According to r²SCAN+rVV10 with HSE06 band edges, I-4 Ni3P(110) on R-3 Y6WO12(10-11) (remark: this method failed a lab check: a barrier's change between two metals on one substrate) has a Schottky barrier Φn of 1.09 eV and a Schottky barrier Φp of 3.33 eV. At the HSE06 + spin-orbit coupling level, In0.25Al0.0625Ga0.6875As/In0.25Ga0.75As0.3125P0.6875, strained to AlAs0.875P0.125 (001) shows a band offset CBM(In0.25Ga0.75As0.3125P0.6875) − CBM(In0.25Al0.0625Ga0.6875As) of 0.327 eV, a band offset VBM(In0.25Al0.0625Ga0.6875As) − VBM(In0.25Ga0.75As0.3125P0.6875) of 0.343 eV, a theoretical band gap Eg of In0.25Al0.0625Ga0.6875As of 1.06 eV and a theoretical band gap Eg of In0.25Ga0.75As0.3125P0.6875 of 1.73 eV. At the r²SCAN level, pyroxene-type BiGaO3 shows a modulus of rigidity of 44 GPa and a Young's modulus of elasticity of 114 GPa. According to r²SCAN+rVV10, an I4/mcm Ta2Ni(101)/Fm-3m TaN(100) stack, fit 2 has a work of separation of 4.15 J/m², a minimum distance across the interface d_min of 2.03 Å and a ΔΦ (Ta2Ni relative to TaN) of 1.43 eV. According to r²SCAN+rVV10, an Im-3m Li(111)/Pm-3m CuAu3(111) stack has a work of separation of 2.27 J/m², a minimum distance across the interface d_min of 2.48 Å and a ΔΦ (Li relative to CuAu3) of -2.27 eV. At the a dielectric-dependent hybrid + spin-orbit coupling level, BaZrO3/BaSnxTi1−xO3 (x = 0.25), strained to LaInO3 (001) shows a band offset VBM(BaZrO3) − VBM(BaSn0.25Ti0.75O3) of -0.590 eV, a theoretical band gap Eg of BaZrO3 of 5.27 eV and a theoretical band gap Eg of BaSn0.25Ti0.75O3 of 3.34 eV. At the r²SCAN level, the NiAl/InP(110) metal-semiconductor junction shows a specific interfacial energy of 1.23 J/m². According to r²SCAN+rVV10 with HSE06 band edges, the I-42d ZnSiAs2(110)/Pnma GdGaO3(100) interface (remark: 4f levels left out) has a band offset VBM(ZnSiAs2) − VBM(GdGaO3) of 3.96 eV and a band offset CBM(ZnSiAs2) − CBM(GdGaO3) of -0.170 eV. According to r²SCAN+rVV10, Pnma MoO3(100) on Fm-3m CaF2(110) has a work of separation of 0.309 J/m², a minimum distance across the interface d_min of 2.53 Å and an interfacial dipole shift of -0.213 eV. At the r²SCAN+rVV10 with HSE06 band edges level, the R3c BiAlO3(11-20)/Pna2_1 CdP2(100) interface shows a band offset VBM(BiAlO3) − VBM(CdP2) of -2.45 eV and a band offset CBM(BiAlO3) − CBM(CdP2) of -0.885 eV. According to r²SCAN+rVV10, a Fm-3m TiC(100)/P2/c GdTaO4(11-1) stack has a minimum distance across the interface d_min of 2.02 Å and an interfacial dipole shift of 0.160 eV. At the r²SCAN+rVV10 level, P-6m2 NbN(10-10) on Pm-3m MgAg(100) shows a work of separation of 2.02 J/m², a minimum distance across the interface d_min of 2.11 Å and a ΔΦ (NbN relative to MgAg) of 2.02 eV. At the r²SCAN level, the (0001) surface of Mn3FeSi4 (space group R3) shows a surface energy γ of 2.06 J/m². According to r²SCAN, Y3TaO7 (space group No. 20) has a theoretical band gap Eg of 4.09 eV. According to HSE06 + spin-orbit coupling, In0.4375Ga0.5625As0.25P0.75/AlxGa1−xAs (x = 0.4375), strained to In0.375Al0.625As (001) has a band offset CBM(Al0.4375Ga0.5625As) − CBM(In0.4375Ga0.5625As0.25P0.75) of 0.268 eV, a band offset VBM(In0.4375Ga0.5625As0.25P0.75) − VBM(Al0.4375Ga0.5625As) of -0.0915 eV, a theoretical band gap Eg of In0.4375Ga0.5625As0.25P0.75 of 1.31 eV and a theoretical band gap Eg of Al0.4375Ga0.5625As of 1.49 eV. According to r²SCAN+rVV10 with HSE06 band edges, the Ia-3 Lu2O3(110)/Ia-3 Y2O3(110) interface has a band offset VBM(Lu2O3) − VBM(Y2O3) of 0.204 eV and a band offset CBM(Lu2O3) − CBM(Y2O3) of 0.241 eV. At the r²SCAN+rVV10 level, P4/mmm MnIr(112) on P2/c Lu2WO6(001) shows a minimum distance across the interface d_min of 1.82 Å and an interfacial dipole shift of -0.951 eV. According to HSE06, HfTaN3 (space group No. 62) has a theoretical band gap Eg of 0.53 eV. According to r²SCAN+rVV10, a Pm-3m HoRh(100)/Fm-3m CaO(100) stack has a minimum distance across the interface d_min of 2.16 Å and an interfacial dipole shift of 2.05 eV. At the r²SCAN+rVV10 with HSE06 band edges level, the P2_1/c ZnAs2(100)/Fm-3m NaCl(100) interface shows a band offset VBM(ZnAs2) − VBM(NaCl) of 3.05 eV and a band offset CBM(ZnAs2) − CBM(NaCl) of -2.75 eV. According to r²SCAN+rVV10, P-4m2 Si3Ge(112) [diamond structure (110)] on Ia-3 Y2O3(110) has a work of separation of 1.93 J/m², a minimum distance across the interface d_min of 1.68 Å and an interfacial dipole shift of 2.71 eV. At the r²SCAN+rVV10 level, a P-31m Ta2N(0001)/Pnnm RuAs2(010) stack (remark: this method failed a lab check: work of separation) shows a work of separation of 4.18 J/m². At the r²SCAN+rVV10 with HSE06 band edges level, WTeSe/SnSe bilayer (remark: this method failed a lab check: barrier for holes) shows a band offset VBM(SnSe) − VBM(WTeSe) of 0.670 eV. According to r²SCAN+rVV10 with HSE06 band edges, P63/mmc YCuO2(11-22) on Pbcn Rh2S3(100) has a band offset VBM(YCuO2) − VBM(Rh2S3) of -0.728 eV and a band offset CBM(YCuO2) − CBM(Rh2S3) of 2.06 eV.